DFT results

* HfZrO₄ (Cmmm), Au_Zr: r²SCAN closest gold–oxygen distance, charge state -3 2.00 Å, off-center distance of the Au dopant, charge state -3 1.14 Å